First-principles data

* SiClF$_{2}$* → SiClF* + F* step on ZrSi$_{2}$(021) with Si termination and axes c < a < b: optB88-vdW//rev-vdW-DF2 (remark: the same calculation in rev-vdW-DF2 missed its lab check) activation barrier from the adsorbed reactant 0.96 eV
* tetragonal rutile SnO$_{2}$, yttrium at the tin position (Y$_\text{Sn}$), charge 0, spin 1/2, about Cs symmetry, nucleus: Sn with 6 O at 2.03 to 2.08 Å, 4.96 Å from the atom with the most spin, mean of 2 alike: r2SCAN on HSE06 geometries (remark: the isotropic part lacks core polarization) isotropic ¹¹⁹Sn hyperfine coupling a 23.7 MHz, axial ¹¹⁹Sn hyperfine coupling b (A∥ = a + 2b) -0.41 MHz
* single Mo atom adsorbed on a pseudomorphic Co bilayer on Rh(111): r2SCAN+rVV10 (remark: this method missed its lab check on metal adatoms; it's partly embedded in the top layer; functionals disagree on its spin; the added element's arrangement is assumed) adsorption energy from the free atom (negative if bound) -3.814 eV
* otherwise hydrogen-terminated diamond(110), reaction H(g) + SiH2Cl* → SiH2* + HCl(g) (abstraction by a radical) at a surface C atom, a neighbouring C bears H, 1.07 nm² cell: transition-state theory on ωB97M-V//r2SCAN+rVV10 (remark: r2SCAN+rVV10 missed its lab check on barriers) log10 of the rate of crossing the barrier in s⁻¹ (from the gas at 1 Torr, per free site, 700 °C) 2.0, log10 of the rate of crossing the barrier in s⁻¹ (from the gas at 1 Torr, per free site, 900 °C) 2.6, log10 of the rate of crossing the barrier in s⁻¹ (from the gas at 1 Torr, per free site, 1100 °C) 3.1